DFT results

At the SevenNet-0+D3(BJ) (machine-learned potential) level, BiHf2NaO6 (space group P4/mmm, No. 123) shows a shear modulus (Hill average) of 71.32 GPa, a Young's modulus (Hill average) of 187.5 GPa, an elastic constant C11 of 308.2 GPa, an elastic constant C12 of 75.26 GPa, an elastic constant C13 of 104.8 GPa and an elastic constant C33 of 335.5 GPa.
At the PET-MAD-S 1.6 (machine-learned potential) level, Ag2AlCu (space group I-4m2, No. 119) shows a shear modulus (Hill average) of 22.57 GPa, a Young's modulus (Hill average) of 63.15 GPa, an elastic constant C11 of 110.3 GPa, an elastic constant C12 of 105.0 GPa, an elastic constant C13 of 94.98 GPa and an elastic constant C33 of 129.5 GPa.
According to SevenNet-l3i5 (machine-learned potential), O6RuSnSr2 (space group C2/m, No. 12) has a shear modulus (Hill average) of 47.44 GPa, a Young's modulus (Hill average) of 129.2 GPa, a Poisson's ratio (Hill average) of 0.362, a longitudinal speed of sound in a polycrystal of 5.975 km/s, a transverse speed of sound in a polycrystal of 2.779 km/s and an elastic Debye temperature of 393.5 K.
At the MACE-MPA-0 (machine-learned potential) level, CN2Nb2Ta (space group P-6m2, No. 187) shows a shear modulus (Hill average) of 115.7 GPa, a Young's modulus (Hill average) of 310.5 GPa, an elastic constant C11 of 531.8 GPa, an elastic constant C12 of 251.2 GPa, an elastic constant C13 of 204.2 GPa and an elastic constant C33 of 559.8 GPa.
According to SevenNet-l3i5 (machine-learned potential), O5Si2Zn (space group Cmcm, No. 63) has a shear modulus (Hill average) of 73.18 GPa, a Young's modulus (Hill average) of 191.8 GPa, a Poisson's ratio (Hill average) of 0.310, a longitudinal speed of sound in a polycrystal of 7.928 km/s, a transverse speed of sound in a polycrystal of 4.159 km/s and an elastic Debye temperature of 645.2 K.
According to DFT (r2SCAN), β-Ag2Te (space group P2_1/c, No. 14) has a shear modulus (Hill average) of 15.69 GPa, a Young's modulus (Hill average) of 43.20 GPa, a Poisson's ratio (Hill average) of 0.376, a longitudinal speed of sound in a polycrystal of 3.098 km/s, a transverse speed of sound in a polycrystal of 1.380 km/s and an elastic Debye temperature of 162.8 K. In the lab, Ag2Te (P21/c) shows a Debye temperature of 150 K (α, monoclinic, 80 K).
According to DFT (PBEsol), As2Se3Y4 (space group P-6m2, No. 187) has a shear modulus (Hill average) of 23.22 GPa, a Young's modulus (Hill average) of 61.79 GPa, an elastic constant C11 of 102.7 GPa, an elastic constant C12 of 59.41 GPa, an elastic constant C13 of 26.93 GPa and an elastic constant C33 of 117.0 GPa.
According to CHGNet 0.3.0 (machine-learned potential), cubic Cl3CsGe (space group Pm-3m, No. 221) has a shear modulus (Hill average) of 10.52 GPa, a Young's modulus (Hill average) of 28.31 GPa, an elastic constant C11 of 58.55 GPa, an elastic constant C12 of 16.52 GPa, an elastic constant C44 of 6.36 GPa and a Poisson's ratio (Hill average) of 0.345.
According to PET-MAD-S 1.6 (machine-learned potential), MoSi6TiV (space group P2, No. 3) has a shear modulus (Hill average) of 148.8 GPa, a Young's modulus (Hill average) of 345.5 GPa, a Poisson's ratio (Hill average) of 0.161, a longitudinal speed of sound in a polycrystal of 8.483 km/s, a transverse speed of sound in a polycrystal of 5.392 km/s and an elastic Debye temperature of 748.8 K.
According to DFT (PBEsol), Ba2GaO6Sb (space group P4/mmm, No. 123) has a shear modulus (Hill average) of 95.72 GPa, a Young's modulus (Hill average) of 234.8 GPa, an elastic constant C11 of 282.7 GPa, an elastic constant C12 of 91.35 GPa, an elastic constant C13 of 87.77 GPa and an elastic constant C33 of 205.1 GPa.
At the PET-OMat-S+D3(BJ) (machine-learned potential) level, HfPtSe4 (space group P2/m, No. 10) shows a shear modulus (Hill average) of 12.60 GPa and a Young's modulus (Hill average) of 32.49 GPa.
According to GFN1-xTB (tight binding), Ge5C3 (space group P-43m) has a shear modulus (Hill average) of 67.15 GPa, a Young's modulus (Hill average) of 169.9 GPa, an elastic constant C11 of 192.1 GPa, an elastic constant C12 of 84.88 GPa, an elastic constant C44 of 78.07 GPa and a Poisson's ratio (Hill average) of 0.265.
According to SevenNet-0 (machine-learned potential), SiC (space group P3m1) has a shear modulus (Hill average) of 121.7 GPa, a Young's modulus (Hill average) of 305.0 GPa, an elastic constant C11 of 390.1 GPa, an elastic constant C12 of 138.0 GPa, an elastic constant C13 of 94.92 GPa and an elastic constant C33 of 420.5 GPa. In experiments on SiC (phase not stated), the shear modulus is 190 GPa (typical value) and the Young's modulus is 420 GPa (fibre).
At the DFT (PBEsol) level, As3GaIn2 (space group P3m1, No. 156) shows a shear modulus (Hill average) of 29.85 GPa, a Young's modulus (Hill average) of 76.58 GPa, an elastic constant C11 of 102.5 GPa, an elastic constant C12 of 38.04 GPa, an elastic constant C13 of 33.12 GPa and an elastic constant C33 of 114.9 GPa.
At the DFT (PBE) level, AlAs3GaIn (space group P3m1, No. 156) (remark: doubtful) shows a shear modulus (Hill average) of 31.94 GPa, a Young's modulus (Hill average) of 80.27 GPa, an elastic constant C11 of 100.4 GPa, an elastic constant C12 of 36.30 GPa, an elastic constant C13 of 26.64 GPa and an elastic constant C33 of 114.9 GPa.
According to DFT (PBEsol), rocksalt IK has a shear modulus (Hill average) of 6.15 GPa, a Young's modulus (Hill average) of 15.79 GPa, an elastic constant C11 of 29.73 GPa, an elastic constant C12 of 3.49 GPa and an elastic constant C44 of 3.50 GPa. Measurements on IK (Fm-3m) find a shear modulus of 6 GPa, a Young's modulus of 14 GPa, a C11 of 27.5 GPa (single crystal, 300 K), a C12 of 4.5 GPa (NaCl type, single crystal, 298 K) and a C44 of 3.7 GPa (295 K).
According to SevenNet-l3i5 (machine-learned potential), As4Cu7Mn (space group Amm2, No. 38) has a shear modulus (Hill average) of 21.04 GPa and a Young's modulus (Hill average) of 58.87 GPa.
At the PET-MAD-S 1.6 (machine-learned potential) level, Al4CuPt (space group P4/mmm, No. 123) shows a shear modulus (Hill average) of 52.01 GPa, a Young's modulus (Hill average) of 136.4 GPa, an elastic constant C11 of 224.0 GPa, an elastic constant C12 of 41.63 GPa, an elastic constant C13 of 89.54 GPa and an elastic constant C33 of 196.6 GPa.
According to PET-OMat-S (machine-learned potential), ordered Ga0.5Al0.5N (space group P4/mmm, No. 123) has a shear modulus (Hill average) of 161.2 GPa, a Young's modulus (Hill average) of 385.9 GPa, an elastic constant C11 of 480.1 GPa, an elastic constant C12 of 9.12 GPa, an elastic constant C13 of 149.3 GPa and an elastic constant C33 of 336.9 GPa.
According to DFT (PBE), ordered In0.5Ga0.5As0.5Sb0.5 (space group P3m1, No. 156) has a shear modulus (Hill average) of 26.36 GPa, a Young's modulus (Hill average) of 66.46 GPa, an elastic constant C11 of 85.11 GPa, an elastic constant C12 of 31.90 GPa, an elastic constant C13 of 20.64 GPa and an elastic constant C33 of 100.4 GPa.
According to SevenNet-0 (machine-learned potential), PbGeO4 (space group Cmmm) has a shear modulus (Hill average) of 61.03 GPa, a Young's modulus (Hill average) of 160.2 GPa, a Poisson's ratio (Hill average) of 0.312, a longitudinal speed of sound in a polycrystal of 5.329 km/s, a transverse speed of sound in a polycrystal of 2.785 km/s and an elastic Debye temperature of 404.1 K.
At the EAM (force field) level, Mo4W3 (space group R3m, No. 160) shows a shear modulus (Hill average) of 137.5 GPa, a Young's modulus (Hill average) of 356.8 GPa, an elastic constant C11 of 473.5 GPa, an elastic constant C12 of 200.9 GPa, an elastic constant C13 of 206.3 GPa and an elastic constant C33 of 471.6 GPa.
According to PET-OMat-S+D3(BJ) (machine-learned potential), ordered Ga0.625Al0.375S (space group P3m1, No. 156) has a shear modulus (Hill average) of 21.97 GPa, a Young's modulus (Hill average) of 54.62 GPa, an elastic constant C11 of 108.2 GPa, an elastic constant C12 of 31.82 GPa, an elastic constant C13 of 10.98 GPa and an elastic constant C33 of 39.90 GPa.
According to r²SCAN+rVV10, ZrSSe (space group P3m1) has a shear modulus (Hill average) of 24.49 GPa, a Young's modulus (Hill average) of 59.84 GPa, an elastic constant C11 of 130.6 GPa, an elastic constant C12 of 26.67 GPa and an elastic constant C13 of 8.81 GPa.